Compound	Functional	Hf-N bond length within the adsorbate [Å]
Hf(HI)NI3 adsorbed on HfN(100) exposing both Hf and N atoms	rev-vdW-DF2	1.90